HSE06 run on NiK2Cl4 [#139], (100) surface, 11.8 Å film (remark: doubtful: the cells may be in different spin or electronic states, so their differences needn't come from the stated change) finished: calculated energy gap = 2.72 eV
r²SCAN run on hexagonal HoH3O3 (remark: doubtful: the run may have ended in a false, metastable or unconverged electronic or spin state) finished: calculated energy gap = 0.00 eV
HSE06 run on Co3NiCu2 [Pm] finished: calculated energy gap = 0.00 eV
HSE06 run on NbW2Mo3 [Cmmm], (100) surface, 9.0 Å film finished: calculated energy gap = 0.00 eV
HSE06 run on AuPdSrAs2 [#129] finished: calculated energy gap = 0.00 eV
r2SCAN+D3(BJ) run on MgHfO3 [R-3], (10-11) surface, 4.4 Å film finished: calculated energy gap = 4.59 eV
HSE12 run on Sn3IrLa, (100) surface slab, about 10 Å thick (on the ordered crystal's own axes), with Ge for the outermost Sn finished: calculated energy gap = 0.00 eV
HSE06 run on NiFeSe4 [#12], freestanding sheet, 1 layer finished: calculated energy gap = 0.00 eV
LDA run on YCu2Si2 [I4/mmm] finished: calculated energy gap = 0.00 eV
GGA-PBEsol run on Z-phase CrTaN [#129], (101) surface, 11.1 Å film finished: calculated energy gap = 0.00 eV
BLYP run on Cu2GeSSe2 [#36] finished: calculated energy gap = 0.21 eV
r²SCAN run on HfAuZn4 [P6/mmm], (11-20) surface, 6.4 Å film finished: calculated energy gap = 0.00 eV